Computed values

- amorphous InGaZnO4 (cooled at 3 K/ps), In atom (neighbours O at 2.07, 2.10, 2.11, 2.14 and 2.23 Å; nearest metal Ga at 2.93 Å; 2.28 Å from the defect) at an O vacancy (charge +1; the missing O was bonded to 3 In; nearest metals In at 2.1 Å, In at 2.2 Å, In at 2.3 Å, Zn at 2.9 Å and Ga at 3.4 Å): r2SCAN (remark: a learned potential made the glass; this form is never the stable one in HSE06) integrated s spin density within the atom's PAW sphere 0.008 electrons, p-electron spin moment of the atom within its PAW sphere 0.009 electrons, local d spin magnetization in the PAW sphere 0.004 electrons